Computed values

Crystal; Symmetry; Case; Functional; Remark; Ti-rich equilibrium activation enthalpy of diffusion via V_C, with its most stable site as the zero of energy [eV]; C-rich equilibrium activation enthalpy of diffusion via V_C, with its most stable site as the zero of energy [eV]
titanium carbide; Fm-3m; beryllium impurity atoms dissolved, rich limits set by the pure elements or spontaneous vacancies, ignoring other compounds; optB86b-vdW on r²SCAN geometries; the same calculation in r2SCAN missed its lab check; 2.00; 3.33